Computed values

Crystal; Symmetry; Theory; Shear modulus G [GPa]; Young's modulus [GPa]
rhombohedral Ir5 P2 Y2; R-3m, No. 166; r²SCAN; 98; 256